Simulation summary

[ωB97M-V//r2SCAN+rVV10] amorphous SiO2 surface with an OH density of 4.1 nm⁻², reaction O-[C3H9Si]* + MoO2Cl2 → O-MoO2Cl* + [C3H9Si]Cl at a full inhibitor layer of (diethylamino)trimethylsilane (bound by SiMe3(NEt2) + H* → SiC3H9* + C4H11N; 2.8 per nm²), less one molecule per cell,, cell footprint 1.45 nm² (remark: not checked against measurements; one patch of a glass that a learned potential made; the slab has a lower form): transition-state energy (relative to the separated reactants) = 0.82 eV, activation barrier (from the adsorbed state) = 1.43 eV, reaction energy (from the separated reactants to the adsorbed products) = -0.50 eV, reaction energy (from the separated reactants to the separated products) = 0.23 eV